[hybrid DFT (HSE06)] Pd3PtCu4 [Im-3m]: calculated E_gap = 0.00 eV
[DFT-PBEsol] Ti2CrN3 [I4/mmm]: calculated E_gap = 0.00 eV
[hybrid DFT (HSE06)] ordered CdS0.75Se0.25 [Pc]: mean atomic volume = 26.4 Å³/atom
[SOGGA] mercury sulfide [R3m], on the lattice of CdS: isotropic shear modulus μ (Hill approximation) = 13.93 GPa, VRH-averaged elastic modulus E = 39.19 GPa, elastic modulus C11 = 90.78 GPa, elastic modulus C12 = 63.89 GPa, elastic modulus C13 = 55.36 GPa, elastic modulus C33 = 100.0 GPa